post-reactive complex for NbI₅ + AlH₃ → NbHI₄ + AlH₂I (ligand exchange, gas phase), multiplicity = 1 | ωB97X-D3(BJ) | MBO(I–Al) for the additional bond between reactants 1 and 2: 0.71 | Hirshfeld group charge Q of the atoms originating from the first reactant: 0.08 e